Calculated properties

Q: What does ωB97X-D3(BJ) give for the gas-phase oxidative-addition reaction [Ir(acac)(CO)] + H2O → [IrH(acac)(OH)(CO)] (acac: acetylacetonate)?
A: The Hirshfeld partial charge on Ir in the reaction product is 0.28 e.

Task: estimate the ωB97X-D3(BJ) result for the gas-phase oxidative addition Ir(EtCp) + CH4 → IrH(EtCp)(CH3).
Answer: Hirshfeld partial charge on Ir in the reaction product 0.14 e

Task: estimate the ωB97X-D3(BJ) result for the vapor-phase conversion of IrCl(CO)2 into IrH(NH2)Cl(CO)2 via NH3 oxidative addition.
Answer: Hirshfeld partial charge on Ir in the reaction product 0.20 e

Q: What does ωB97X-D3(BJ) give for the gas-phase oxidative addition Ir(MeCp) + CH4 → IrH(MeCp)(CH3)?
A: The Hirshfeld partial charge on Ir in the reaction product is 0.13 e.

Task: estimate the ωB97X-D3(BJ) result for the gas-phase oxidative addition Ir(EtCp) + HCl → IrH(EtCp)Cl.
Answer: Hirshfeld partial charge on Ir in the reaction product 0.14 e

Q: What does ωB97X-D3(BJ) give for the gas-phase oxidative addition Ir(acac)(CO)2 + H2 → IrH2(acac)(CO)2 (acac: acetylacetonate)?
A: The Hirshfeld partial charge on Ir in the reaction product is 0.15 e.

Task: estimate the ωB97X-D3(BJ) result for the gas-phase oxidative-addition reaction [Ir(acac)(CO)2] + HI → [IrH(acac)I(CO)2] (acac: acetylacetonate) (remark: the path may end in a higher isomer of the product).
Answer: Hirshfeld partial charge on Ir in the reaction product 0.21 e

Q: What does ωB97X-D3(BJ) give for the gas-phase oxidative addition IrCp(CO) + SiH4 → IrH(SiH3)Cp(CO)?
A: The Hirshfeld partial charge on Ir in the reaction product is 0.06 e.

Task: estimate the ωB97X-D3(BJ) result for the gas-phase oxidative addition IrCp(CO) + SiH2Cl2 → Ir(SiH2Cl)CpCl(CO).
Answer: Hirshfeld partial charge on Ir in the reaction product 0.12 e

Q: What does ωB97X-D3(BJ) give for the gas-phase oxidative-addition reaction [Ir(acac)(CO)2] + CH3CH2I → [Ir(C2H5)(acac)I(CO)2] (acac: acetylacetonate) (remark: the path may end in a higher isomer of the product)?
A: The Hirshfeld partial charge on Ir in the reaction product is 0.27 e.

Task: estimate the ωB97X-D3(BJ) result for the vapor-phase conversion of IrCl(CO)3 into IrHCl2(CO)3 via HCl oxidative addition (remark: the path may end in a higher isomer of the product).
Answer: Hirshfeld partial charge on Ir in the reaction product 0.15 e

Task: estimate the ωB97X-D3(BJ) result for the vapor-phase conversion of IrCl(CO)2 into IrHCl2(CO)2 via HCl oxidative addition.
Answer: Hirshfeld partial charge on Ir in the reaction product 0.22 e

Task: estimate the ωB97X-D3(BJ) result for the gas-phase oxidative addition IrCp + SiH4 → IrH(SiH3)Cp.
Answer: Hirshfeld partial charge on Ir in the reaction product 0.08 e

Q: What does ωB97X-D3(BJ) give for the gas-phase addition reaction Ir[MeC(NMe)2](CO)2 + HCl → IrH[MeC(NMe)2]Cl(CO)2 (Me-amd: N,N'-dimethylacetamidinate) (remark: the path may end in a higher isomer of the product)?
A: The Hirshfeld partial charge on Ir in the reaction product is 0.21 e.

Q: What does ωB97X-D3(BJ) give for the insertion reaction IrCl(CO)3 + SiCl2 → Ir(SiCl3)(CO)3 in the gas phase?
A: The Hirshfeld partial charge on Ir in the reaction product is -0.09 e and the Hirshfeld partial charge on Si in the reaction product is 0.21 e.